Within PBE0, ordered Sb2S0.5Te2.5 [Pm, no. 6] (+3% strain along the [001] axis, no transverse cell relaxation) is found to have a computed electronic band gap of 1.12 eV. WO2Br2 [Pmma, no. 51] (+0.5% axial strain in the [100] direction) was studied in rev-vdW-DF2, where its lattice constant a equals 7.582 Å, its b lattice parameter equals 8.548 Å, its unit-cell edge length c equals 3.869 Å, its ρ equals 4.974 g/cm³, its mean distance to the closest neighbouring atom equals 2.088 Å and its shortest O nearest-neighbour distance equals 1.790 Å. Within r²SCAN, Ca3GeS [Imma, no. 74] (-3% axial strain in the [010] direction) is found to have an E_strained − E_unstrained of 4.026 meV per atom and a uniaxial normal stress (compression negative) of -1.568 GPa. Within GGA-PBEsol, ordered Si0.5Ge0.5O2 [Cmmm, no. 65] (-0.75% (001) biaxial strain) is found to have a computed E_g (direct) of 3.144 eV.